Computed values

According to DFT-HSE06, Hf substituting for Ta (next to 8 Nb) in Ta4Nb5 (P-3m1) (1 in 16) (remark: doubtful: it includes the strain energy of another functional's geometry) has a substitution energy E_sub of 0.49 eV.
At the r2SCAN+D3(BJ) level, Br substituting for S (site 1 of 5) in ZrSn3S5Te3 (P3m1) (1 in 15) shows a substitution energy E_sub of -0.30 eV.
At the DFT-r2SCAN level, Ga_Al (next to 6 Al and 8 Ru) in Al4CuRu3 (Pmmm) (1 in 16) shows a substitution energy E_sub of 0.85 eV.
At the DFT-r2SCAN level, Co_Nb in Al2Nb3C (P4_132) (1 in 12) shows a substitution energy E_sub of 2.06 eV.
According to DFT-HSE06, Ni_Co in In5CoSc (P4/mmm) (1 in 4) has a substitution energy E_sub of -1.02 eV.
According to DFT-HSE06, S_O (site 3 of 4) in GaIn3Cu4O8 (P2/m) (1 in 16) has a substitution energy E_sub of 2.62 eV.
According to DFT-r2SCAN, Te_P in Ag3PSe4 (Pmn2_1) (1 in 4) has a substitution energy E_sub of 1.27 eV.
At the DFT (LDA) level, Se_P (site 4 of 7) in Al6BP7 (R3m) (1 in 21) (remark: doubtful: it includes the strain energy of another functional's geometry) shows a substitution energy E_sub of 0.52 eV.
At the DFT (LDA) level, Mo_V in VMgO3 (Cmcm) (1 in 6) (remark: doubtful: it includes the strain energy of another functional's geometry) shows a substitution energy E_sub of 2.90 eV.
According to DFT-PBEsol, a substitutional vanadium impurity at the Te site in Ag2TeSe4 (Pbam) (1 in 4) has a substitution energy E_sub of -1.87 eV.
At the PET-OMat-S+D3(BJ) (machine-learned potential) level, P_Se (site 2 of 4) in Sn2ZrHfSe8 (P-3m1) (1 in 24) shows a substitution energy E_sub of 1.65 eV.
According to r2SCAN+rVV10, Pd_Ca in brownmillerite-type dicalcium aluminate (1 in 8) has a substitution energy E_sub of 7.26 eV.
According to DFT-r2SCAN, Zn_Ga (site 2 of 2) in Ga4BaO7 (Pmn2_1) (1 in 16) has a substitution energy E_sub of 3.34 eV.
At the DFT-r2SCAN level, Mn substituting for Si in B20 CoSi (P213) (1 in 16) shows a substitution energy E_sub of 1.08 eV.
According to DFT-r2SCAN, Re_Ag in chalcopyrite silver indium telluride (1 in 10) has a substitution energy E_sub of 3.99 eV.
At the N12 level, As_Ge (site 1 of 3) in SiGe (P-6m2) (1 in 24) (remark: doubtful: it includes the strain energy of another functional's geometry) shows a substitution energy E_sub of 0.40 eV.